## MgZn in Pmmn, (100) surface, 4.7 Å film
PBE results
surface energy: 0.75 J/m2

## ordered CrI₁.₅Br₁.₅, 2D form
r2SCAN results
remark: doubtful
ionization energy: 6.69 eV

## ordered In₀.₅Ga₀.₅As (100) surface in C2, 8.4 Å film
PBE results
electron affinity: 4.00 eV

## GeBi₂Se₂Te₂ in R3m, 2D form, 1 layer
rev-vdW-DF2 results
ionization energy: 5.23 eV

## TiTaGe₂ (010) surface in Amm2, 9.0 Å film
r2SCAN results
density of states within about 0.2 eV of the Fermi level: 0.732 states/eV per atom

## ordered Hf₀.₅Ti₀.₅O₂ (001) surface in P4̄2₁m, 12.3 Å film
PBE results
calculated band gap: 2.57 eV
observed: Hf0.5Ti0.5O2 (orthorhombic, Pbcn): optical gap = 3.42 eV (nanostructure, nanocrystalline sputtered film, allowed indirect transition, optical transmission)

## CrI3, sheet
HSE06 results
largest spin moment on one atom: 3.155 μB

## ordered HgSe₀.₄Te₀.₆ in R3m
Stillinger-Weber (force field) results
remark: without LO-TO splitting
top optical phonon: 205 cm-1